First-principles data

Germanium-site bismuth (BiGe) (site 3 of 4) in SnGe$_{2}$Se$_{2}$Te (space group P3m1) (6.25% Bi) was studied in DFT-r2SCAN, where its lattice parameter a equals 4.116 Å, its c lattice constant equals 22.10 Å, its average nearest-neighbor distance at the 6-coordinate dopant site equals 3.084 Å and its ΔV$_{atom}$/V$_{atom}$ equals 1.517 %.
Within DFT-r2SCAN, In8P3As5 (space group P3m1) is found to have a lattice parameter a of 4.256 Å and a c lattice constant of 27.98 Å.
Within r²SCAN+SOC, Ti$_{6}$VRh$_{5}$(010) (space group Cmmm) (12.9 Å film) is found to have a near-Fermi-level density of states (DOS, window half-width ≈ 0.2 eV) of 0.798 states/eV per atom.
The (11-20) surface of PtAuAg2 (space group R-3m) (8.4 Å film) was studied in optB88-vdW, where its work function equals 4.53 eV.
Within DFT (LDA), germanium-site tungsten (WGe) in GeAs$_{2}$Te$_{4}$ (space group R$\bar{3}$m) (1 in 4) (remark: doubtful: the moment doesn't fit the electron count, so bands are partly filled on this k-mesh) is found to have a net spin magnetization integrated over the cell of 2.594 μ_B and a maximum atom-resolved spin moment of 1.716 μ_B.
Within PET-OMat-S (machine-learned potential), Sc$_{2}$TaB$_{2}$ (space group C2/c) is found to have an E$_{form}$ of -0.20 eV/atom.
Zinc-site rhenium (ReZn) in zinc telluride (space group P6$_{4}$22) (1 in 12) was studied in DFT-PBEsol, where its net spin magnetization integrated over the cell equals 1 μ_B and its maximum atom-resolved spin moment equals 0.652 μ_B.
Zinc-site cadmium (CdZn) (site 3 of 3) in Zn$_{3}$PBrI$_{2}$ (space group Pm) (1 in 12) was studied in DFT-HSE06, where its calculated largest energy gap near the Fermi level equals 2.569 eV and its calculated HOMO-LUMO energy gap ΔE$_{HL}$ equals 2.569 eV.
Within DFT-r2SCAN, Ba$_{2}$Cu$_{2}$CoO$_{2}$Se$_{2}$ (space group I4/mmm) (remark: doubtful: the cells may be in different spin or electronic states, so their differences needn't come from the stated change) is found to have a near-Fermi-level density of states (DOS, window half-width ≈ 0.4 eV) of 0.250 states/eV per atom and a spin polarization P close to the Fermi level of -53.14 %.
Within PET-OMat-S (machine-learned potential), a neutral K interstitial in KNa2SbCl6 (space group R3) (30-atom cell, from the pure elements) is found to have a defect formation enthalpy ΔH$_{f}$ of -1.02 eV.
The (10-10) surface of AlTiSiN (space group P63mc) (4.9 Å film) was studied in PET-OMAD-S (machine-learned potential) (remark: doubtful: the cells may differ in a second way, such as a distortion that only some of them made, so their differences needn't come from the stated change), where its surface energy σ equals 1.50 J/m2.
Within DFT-r2SCAN, germanium-site manganese (MnGe) in copper germanium sulfide (space group Imm2) (1 in 5) is found to have a ΔE$_{sub}$ of -1.31 eV.
Within HISS, CaNiSi$_{2}$(11$\bar{2}$0) (space group P6$_{3}$/mmc) (7.7 Å film) is found to have a work function of 4.05 eV.
Ta$_{4}$W$_{3}$Ir (space group Pmmm) was studied in r²SCAN+SOC, where its near-Fermi-level density of states (DOS, window half-width ≈ 0.4 eV) equals 0.478 states/eV per atom.
TiNbVIr(110) (space group F$\bar{4}$3m) (10.9 Å film) was studied in HSE12s, where its calculated band gap equals 0.00 eV.
Within DFT-HSE06, a thin film exposing the (110) face of Sc$_{4}$RhGa$_{3}$ (about 9 Å thick, with In for the outermost Ga) is found to have a calculated band gap of 0.00 eV.
CeTiGe(001) (space group P4/nmm) (15.5 Å film) was studied in DFT-PBEsol, where its surface energy σ equals 0.80 J/m2.
Within r²SCAN+D3(BJ), MgBeSe2 (space group I-42d) is found to have an electron effective mass m* of 0.38 m₀.
LaBiO$_{3}$ (space group Pnma) was studied in MACE-MPA-0 (machine-learned potential), where its bulk modulus B equals 85 GPa.
Within SG4, Cu$_{2}$ZnZrSe$_{4}$ (space group I$\bar{4}$2m) is found to have a volume per atom of 22.5 Å³ per atom.
lanthanum indate(10$\bar{1}$0) (space group P6$_{3}$/mmc) (13.2 Å film) was studied in DFT-HSE06, where its electron affinity equals 2.78 eV.
Ti$_{2}$Co$_{3}$Al (space group Cmmm) was studied in EAM (force field), where its lowest optical phonon frequency at Γ (imaginary shown as negative) equals -70.63 cm-1.
Within rev-vdW-DF2, La$_{5}$In$_{3}$O (space group Fmmm) (remark: doubtful: the average over energy may be far from the value at the Fermi level itself, and can even change the other way) is found to have a near-Fermi-level density of states (DOS, window half-width ≈ 0.4 eV) of 1.044 states/eV per atom.
Within SevenNet-l3i5+D3(BJ) (machine-learned potential), a nanosheet of mercury selenide (space group Pnma) (2 layers) is found to have a cleaving energy of 0.48 J/m2.
Iridium-site gold (AuIr) (next to 6 Ir, 2 Ru and 5 Si) in RuIr$_{3}$Si$_{2}$ (space group Pmc2$_{1}$) (1 in 12) was studied in DFT-r2SCAN, where its lattice parameter a equals 3.971 Å, its b lattice parameter equals 7.633 Å, its c lattice constant equals 5.334 Å, its average nearest-neighbor distance at the 13-coordinate dopant site equals 2.775 Å and its ΔV$_{atom}$/V$_{atom}$ equals 1.115 %.
A neutral interstitial krypton atom (Kr$_\text{i}$) in Fr$_{2}$LiInCl$_{6}$ (space group Fm$\bar{3}$m) (40-atom cell, from the pure elements) was studied in optB86b-vdW (remark: doubtful: it includes the strain energy of another functional's geometry), where its defect formation enthalpy ΔH$_{f}$ equals 2.51 eV.
A neutral vacancy on the aluminum sublattice (VAl) (next to 4 Al, 2 Ir and 6 Pt) in IrPt$_{2}$Al$_{3}$ (space group I4/mmm) (24-atom cell) was studied in rev-vdW-DF2, where its near-Fermi-level density of states (DOS, window half-width ≈ 0.4 eV) equals 0.223 states/eV per atom.
Within DFT (LDA), Na$_{3}$Li$_{3}$ZnNi$_{2}$O$_{6}$ (space group P31m) is found to have a near-Fermi-level density of states (DOS, window half-width ≈ 0.4 eV) of 0.361 states/eV per atom, a spin polarization P close to the Fermi level of -91.23 % and a maximum atom-resolved spin moment of 1.448 μ_B.
wolframite-type scandium tantalate(110) (7.3 Å film) was studied in DFT-HSE06, where its surface energy σ equals 1.43 J/m2.
A neutral Se vacancy (site 2 of 3) in a sheet of Hf2Pt2S3Se5 (36-atom cell) was studied in DFT-r2SCAN (remark: doubtful), where its electron affinity equals 4.96 eV.
Within DFT (LDA), Cs3KS2 (space group P-4m2) is found to have a volume per atom of 38.4 Å³ per atom.
MoWPt$_{4}$ (space group P6/mmm) was studied in DFT-PBEsol, where its volume per atom equals 15.1 Å³ per atom.